* Co4Hf3Si4 (space group #71): DFT-PBEsol lattice constant a 3.726 Å, lattice constant b 6.388 Å, lattice constant c 12.48 Å
* 2H-AlAgO2, indium substituting for silver, 25% In substitution: DFT-r2SCAN lattice constant a 2.884 Å, lattice constant c 12.41 Å, mean distance from the doped site to its 2 nearest neighbours 2.265 Å, change in volume per atom 1.666 %
* Y3IrNi2Al3 (space group P-62m): DFT-r2SCAN lattice constant a 7.030 Å, lattice constant c 3.909 Å, density 6.523 g/cm³, mean distance to the nearest neighbour 2.710 Å, shortest distance between two atoms 2.575 Å
* Hf2ZrIrN (space group Cmcm): DFT-r2SCAN lattice constant a 3.278 Å, lattice constant b 11.44 Å, lattice constant c 8.819 Å, density 13.14 g/cm³, mean distance to the nearest neighbour 2.373 Å, shortest distance between two atoms 2.280 Å